DFT results

Q: What does r²SCAN+rVV10 give for anatase TiO2 with 4 Ti replaced by V and 1 Ti vacancy per 16 f.u. (relaxed to zero stress, lowest-energy configuration sampled, SG C2) (remark: not checked against measurements)?
A: The smallest lattice constant is 3.768 Å, the second-longest lattice constant is 3.768 Å, the largest of the lattice constants a, b and c is 9.365 Å, the volume per formula unit is 33.24 Å3 and the greatest distance of any atom from its ideal site is 0.38 Å.

Q: What does r²SCAN+rVV10 give for the 16-formula-unit cell of α-PbO2-phase TiO2 containing 1 Ga and 1 V in place of Ti atoms (relaxed to zero stress, lowest-energy configuration sampled, SG C2) (remark: not checked against measurements; the α-PbO2-type cell's phonons weren't tested)?
A: The smallest lattice constant is 4.524 Å, the second-longest lattice constant is 4.878 Å, the largest of the lattice constants a, b and c is 5.498 Å, the volume per formula unit is 30.33 Å3 and the greatest distance of any atom from its ideal site is 0.11 Å.

Q: What does r²SCAN+rVV10 give for the anatase polymorph of TiO2 with 2 Zn and 4 Sb incorporated substitutionally at Ti sites for every 12 formula units (lowest arrangement found, stress-free, space group Cc) (remark: not checked against measurements)?
A: The smallest lattice constant is 3.841 Å, the second-longest lattice constant is 3.850 Å, the largest of the lattice constants a, b and c is 9.780 Å, the volume per formula unit is 36.16 Å3 and the greatest distance of any atom from its ideal site is 0.13 Å.

Q: What does r²SCAN+rVV10 give for Ti-site co-substituted α-PbO2-type TiO2 (1 Nd + 1 Ta, 16-f.u. cell) (relaxed to zero stress, lowest-energy configuration sampled, SG P1) (remark: not checked against measurements; the α-PbO2-type cell is partly reconstructed; the α-PbO2-type cell's phonons weren't tested)?
A: The smallest lattice constant is 4.613 Å, the second-longest lattice constant is 4.949 Å, the largest of the lattice constants a, b and c is 5.508 Å, the volume per formula unit is 31.42 Å3 and the greatest distance of any atom from its ideal site is 0.73 Å.

Task: estimate the r²SCAN+rVV10 result for Ti-site co-substituted α-PbO2-type TiO2 (2 In + 1 Mo, 16-f.u. cell) (relaxed to zero stress, lowest-energy configuration sampled, SG P1) (remark: not checked against measurements; the α-PbO2-type cell's phonons weren't tested).
Answer: smallest lattice constant 4.580 Å, second-longest lattice constant 4.949 Å, largest of the lattice constants a, b and c 5.571 Å, volume per formula unit 31.57 Å3 and greatest distance of any atom from its ideal site 0.27 Å

Task: estimate the r²SCAN+rVV10 result for the anatase polymorph of TiO2 with 4 Zn and 8 Sb incorporated substitutionally at Ti sites for every 12 formula units (minimum-energy configuration among those examined, no residual stress, sp. gr. Cm) (remark: not checked against measurements).
Answer: smallest lattice constant 3.921 Å, second-longest lattice constant 3.942 Å, largest of the lattice constants a, b and c 9.805 Å, volume per formula unit 37.90 Å3 and greatest distance of any atom from its ideal site 0.17 Å